Computed values

| Crystal | Case | Method | Remark | Vertical dissociation energy for removing a neutral bromine atom at fixed geometry [eV] |
|---|---|---|---|---|
| initially bare amorphous HfO2, then modified (O replaced by 2 Br: 0.8 per nm²) | recoil ejection of Br from the surface, kick along the outward normal to the Br atom, which has 2 Br-Hf bonds to the surface and lies 0.40 Å below the highest atom, 1.19 nm² cell at 0 K | DFT-r2SCAN | not checked against measurements; a learned potential made the glass | 5.24 |